Computed values

- La8AuAs3Te4 (R-3m): r2SCAN+rVV10 volume 32 Å³/atom
- V₂Fe₃Al₃ (Immm): DFT-r2SCAN volume 13 Å³/atom